Simulation summary

Task: estimate the HSE06 result for GaMgSc (F-43m, no. 216).
Answer: calculated bandgap 0.24 eV

Q: What does HSE06 give for BiRa<sub>3</sub>O<sub>3</sub>Br<sub>3</sub> (Pnma, no. 62)?
A: The calculated bandgap is 4.86 eV.